hexagonal NbSi₂ (niobium disilicide) (space group #180), substrate-free layer, 1.2 nm thick, parallel to the (101̄0) plane, 17 atomic layers, both faces Si-terminated and cut 0.66 Å above the next Si layer, 300 K, current along [1-210]
functional: RPBE on rescaled r2SCAN geometries
remark: not checked against measurements
ballistic conductance per width G/W at -0.2 eV relative to the Fermi level: 3.77 G₀/nm
ballistic conductance per width G/W at -0.1 eV relative to the Fermi level: 3.62 G₀/nm
ballistic conductance per width G/W at +0.1 eV relative to the Fermi level: 4.08 G₀/nm
ballistic conductance per width G/W at +0.2 eV relative to the Fermi level: 4.02 G₀/nm

gaseous Co(CO)(NO)(CNMe), name: carbonyl(methyl isocyanide)(nitrosyl)cobalt
functional: G0W0@ωB97X-D3(BJ)//ωB97X-D3(BJ)
remark: not checked against measurements; spin-contaminated
ionization energy of occupied level 19, counted from the highest, degenerate levels grouped: 17.1 eV
ionization energy of occupied level 20, counted from the highest, degenerate levels grouped: 18.6 eV
ionization energy of occupied level 21, counted from the highest, degenerate levels grouped: 19.2 eV
ionization energy of occupied level 22, counted from the highest, degenerate levels grouped: 19.6 eV
ionization energy of occupied level 23, counted from the highest, degenerate levels grouped: 21.4 eV
ionization energy of occupied level 24, counted from the highest, degenerate levels grouped: 25.6 eV

a-Ga-Zn-O (cation ratio Ga:Zn = 5:1), O atom (bonded to 3 Ga; 3.36 Å from the defect) at interstitial H (charge -1; as a hydroxyl; nearest metals Ga at 2.4 Å, Ga at 2.5 Å, Ga at 2.8 Å, Ga at 3.0 Å and Ga at 3.2 Å)
functional: LAK on r2SCAN geometries
remark: such values missed their lab check; a learned potential made the glass; metals trap two of the electrons; includes a lasting rearrangement of the glass
¹⁷O quadrupole coupling constant (C_Q): 5.23 MHz

SiH₃SiHSiH₃ on Si-terminated IrSi(011) (cell axes b < a < c) pre-covered with 8.9 Cl/nm², 1.57 nm² cell
functional: r2SCAN+rVV10//rev-vdW-DF2
remark: the same calculation in rev-vdW-DF2 missed its lab check on clean surfaces; the layer rearranges into a higher form than its reference, and a lower one may exist; an adsorbate has partly split; an adsorbed state may be short-lived
change in adsorption energy relative to the clean surface (positive = weaker binding): 1.87 eV

solid Au(C9H18N2)(hmds) (C9H18N2 has SMILES CC(C)N1[C-]=[N+](C(C)C)CC1), molecular crystal, space group C2/c, 2 formula units per primitive cell
functional: rev-vdW-DF2
remark: this method missed its lab check on differences between like compounds
zero-point contribution to ΔH_sub: -4.5 kJ/mol

HfO₂:La,P (3.12 and 3.12 cat%, respectively) in the monoclinic P21/c phase, stress-free, one quasi-random Hf30LaPO64 cell
functional: DFT-PBEsol
remark: not checked against measurements
shortest edge length of the pseudo-cubic unit cell: 5.127 Å
intermediate-length cell edge in the pseudocubic setting: 5.172 Å
largest pseudocubic lattice parameter: 5.345 Å

thermal ALD of Mo5Si3 on Si-terminated Mo5Si3(110) from MoH2Cp2, then SiH3Cl, doses: 10 Pa for 2 s then 100 Pa for 10 s, with 5 s purges
functional: a mean-field microkinetic model on RPBE//rev-vdW-DF2 (worse than guessing on published processes)
remark: this model missed its lab check; the model has no sink for the precursor's carbon, so any that stays limits growth; no growth of Mo5Si3, with solid SiC favoured; that may be false, as this functional puts deposition too far uphill
net Mo atom uptake per ALD cycle at 200 °C: 0.00 atoms/nm²
net Si atom uptake per ALD cycle at 200 °C: 0.00 atoms/nm²
net Mo atom uptake per ALD cycle at 300 °C: 0.00 atoms/nm²
net Si atom uptake per ALD cycle at 300 °C: 0.00 atoms/nm²
net Mo atom uptake per ALD cycle at 400 °C: 0.00 atoms/nm²
net Si atom uptake per ALD cycle at 400 °C: 0.00 atoms/nm²

InAs(110) clean surface, reaction SbH3(g) → SbH2* + H* (dissociative adsorption; SbH2 goes to the In atom and H to the As atom) at two bonded surface atoms (bare In and bare As), 1.57 nm² cell
functional: r2SCAN+rVV10
ΔZPE‡ (transition state minus adsorbed state): -0.09 eV
ΔE_ZPE of the TS with respect to the separated reactants: -0.05 eV
change in the pre-reaction adsorption energy on including ZPE: 0.04 eV
zero-point correction to ΔE_rxn, from the separated reactants to the product: 0.05 eV

β-Ga2O3 (space group C2/m), Se on O's site, on the O site with 4 Ga neighbours at a mean 2.01 Å, net spin 0 μB at charge +4 and 1 μB at charge +3, in a metastable form at charge +3
functional: DFT-r2SCAN
remark: it has rearranged away from the named sites; one charge is never the lowest (negative U); an unsure charge correction
total mass-weighted distortion ΔQ (+4/+3): 3.71 amu^½ Å
largest atom displacement on changing charge state, +4/+3: 0.35 Å

cubic Ta (tantalum) (space group #229), 1/2⟨111⟩ screw dislocation with an He interstitial, Burgers vector 1/2⟨111⟩, line along ⟨111⟩, one defect per 8.5 Å of line
functional: DFT-PBEsol
remark: the same calculation in r2SCAN missed its lab check
defect–dislocation interaction energy, with attraction counted as positive: 0.03 eV

a shorted capacitor of polar (Pca21) HfO2 (001) between Ti-ended TiN(111) electrodes, 8 cation planes thick, rock-salt TiN strained to fit the film, abrupt single-domain model, polarization counted from cubic fluorite, with 1/2 O removed and 1/2 F added for each outermost cation at its top interface, polarized away from the top interface, planes counted from the interface that the polarization points away from
functional: r2SCAN+rVV10
remark: not checked against measurements
mean QTAIM charge of the cations in cation plane 1: 2.14 e
mean QTAIM charge of the cations in cation plane 2: 2.65 e
mean QTAIM charge of the cations in cation plane 3: 2.66 e
mean QTAIM charge of the cations in cation plane 4: 2.66 e
mean QTAIM charge of the cations in cation plane 5: 2.66 e
mean QTAIM charge of the cations in cation plane 6: 2.65 e

non-crystalline In–Ga–Zn oxide with [In]:[Ga]:[Zn] = 1:4:1, Zn atom (neighbours O at 1.94, 1.98, 2.01 and 2.10 Å; nearest metal Ga at 2.90 Å; 2.41 Å from the defect) at interstitial H (charge +1; as a hydroxyl; nearest metals Zn at 2.4 Å, In at 2.7 Å, In at 2.8 Å, Zn at 2.9 Å and Ga at 3.2 Å)
functional: LAK on r2SCAN geometries
remark: such values missed their lab check; a learned potential made the glass
⁶⁷Zn NQCC (C_Q): 34.1 MHz
quadrupole asymmetry parameter η: 0.13

bulk solid phase of SnF₄ (space group I4/mmm), etch reaction SnF4(s) + 2 NH3(g) → SnF2(NH2)2(g) + 2 HF(g)
functional: ωB97M-V//r2SCAN+rVV10
remark: only r2SCAN+rVV10 has a lab check's verdict
overall reaction energy, normalised to the number of atoms removed: 2.63 eV

Si₂₈B₆P₄O₇₅ model of BPSG with three B and two P for every 14 Si, reaction P=O + HCl → P(Cl)-OH of one molecule with one P=O bond, at one 1.45 Å bond picked as typical, with the attacked P bonded to O at 1.45, O at 1.56, O at 1.56 and O at 1.58 Å, and the double bond's O to 1 P
functional: rev-vdW-DF2 on r2SCAN+rVV10 geometries
remark: the same calculation in r2SCAN+rVV10 missed its lab check on reaction energies; the glass is a bond-switching model; includes a lasting rearrangement of the glass
ΔrE relative to the infinitely separated molecule and glass, negative if exoergic: 0.68 eV

bcc-W Σ19 (116)[11̄0] symmetric tilt grain boundary containing B, interstitial, 1.62 solute atoms per nm²
functional: PBEsol with spin–orbit coupling + Landauer transport
remark: the same calculation in r2SCAN missed its lab check on pure metals' clean boundaries; the functionals differ widely on the added resistance; may not be converged
additional specific resistance due to the solute: -0.1 fΩ m²
specific resistance: 1.32 fΩ m²
average electron reflection coefficient: 51.7 %
areal Landauer conductance: 0.3930 ×10¹⁵ S/m²

NH₂ on AlN(101̄0) capped by one F per surface Al and one H per surface N, coverage 1.08 per nm², intact
functional: r2SCAN+rVV10
deformation energy of the surface: 0.06 eV
molecular deformation energy on adsorption: 0.02 eV
ΔE_int of the deformed adsorbate and slab: -0.66 eV
nonlocal dispersion contribution to the adsorption energy: -0.11 eV
change in zero-point vibrational energy on adsorption: 0.07 eV
highest-frequency harmonic mode of the adsorbate: 3493 cm⁻¹

GaN in the flat-layer P6_3/mmc-type hexagonal structure (planarity imposed), with Zn on 8.33% and Sn on 8.33% of cation sites, stress-free, one quasi-random Ga40Zn4Sn4N48 cell
functional: DFT (LDA)
remark: not checked against measurements
energy relative to the wurtzite phase: 421.4 meV per formula unit

SiH₂Cl₂ adsorbate on Si-terminated TaSi₂(101̄2) bearing 9.2 Cl atoms nm⁻², 1.53 nm² cell
functional: rev-vdW-DF2
remark: the surface itself rearranges; the layer rearranges into a lower form than its reference; it may split as it lands; may include a further rebuilding of the surface; the layer is metastable
Cl-Si bond length of the adsorbed species: 2.06 Å
Si-H bond length of the adsorbed species: 1.48 Å

cubic yttrium oxide, aluminum–aluminum complex (Al_Y–Al_Y), charge +1, spin 1/2, on the Y site with 6 O at a mean 2.28 Å and the Y site with 6 O at a mean 2.28 Å, about C1 symmetry, nucleus: Y with 6 O at 2.22 to 2.38 Å, 4.68 Å from the atom with the most spin
functional: DD-PBE0 on HSE06 geometries
remark: a lower, rearranged state exists
site spin magnetisation (Voronoi-cell integration): 0.003 electrons

alpha-alumina (space group #167), carbon–hydrogen complex (C_O–Hᵢ), net spin 1 μB at charge +2 and 0 μB at charge +1, in a metastable form at charge +2
functional: HISS + one-dimensional multiphonon theory with HSE06 coupling
remark: one charge is never the lowest (negative U); such values missed their lab check badly, and real capture can be far faster
hole capture cross-section σp at room temperature via direct multiphonon emission, defect charge q = +1 before capture: 6.1e-19 cm²

clean (100) surface of Si₀.₅Ge₀.₅ with a p(2×2) arrangement of buckled dimers, one impact of a neutral 50 eV Ar atom, incident at 55° from the normal, on a line that passes 0.66 Å from Si 3.0 Å below the top and 1.91 Å from Si 1.8 Å below the top, slab at 0 K, depths below the host's highest atom, negative above it
functional: r2SCAN molecular dynamics
remark: one trajectory, not a mean
change in potential energy ΔU at t = 218.3 fs: 25.92 eV
change in potential energy ΔU at t = 596.3 fs: 16.97 eV

F adatom on freestanding monolayer 2H-MoS₂ under 4% biaxial tensile strain
functional: r2SCAN+rVV10
remark: depends on the cell's size; such values missed their lab check
(−/0) thermodynamic transition level above the valence band edge: 0.90 eV
(−/0) thermodynamic transition level below the conduction band edge: -0.02 eV
CTL (0/-1) w.r.t. vacuum: -5.00 eV

α-quartz SiO2 (space group P3221), C on O's site next to interstitial K, charge 0, spin 1/2, about C1 symmetry, nucleus: O with 2 Si at 1.61 to 1.62 Å, 2.78 Å from the atom with the most spin
functional: r2SCAN on HSE06 geometries
remark: in a test radical the isotropic part was over 25% off the all-electron value
Fermi contact hyperfine coupling a_iso of ¹⁷O: -4.89 MHz
anisotropic ¹⁷O hyperfine coupling constant b (A∥ = a + 2b): -5.85 MHz

H₃PO₄ attack on a SiF₃-OSi(OH)₃ cluster representing SiO₂ with Si–O bond rupture in aqueous medium, 4 further explicit waters, etchant at 1 mol/L, associative path
functional: r2SCAN-D4/SMD//B3LYP-D4
remark: this method missed its lab check
ΔGRC relative to isolated reactants (T = 25 °C): 5.3 kJ/mol
ΔG‡(TS1) vs. separated reactants (Si–O formation, 25 °C): 15.5 kJ/mol
Gibbs free energy of the first intermediate (adduct) relative to the separated reactants at 25 °C: -2.1 kJ/mol
ΔG‡(TS2) with respect to the separated reactants for Si–O bond formation at 25 °C: 25.0 kJ/mol
G_rel of intermediate 2 (adduct, 25 °C, reference: reactants at infinite separation): 14.3 kJ/mol
G(TS3, H transfer) − G(isolated reactants) at 25 °C: 19.0 kJ/mol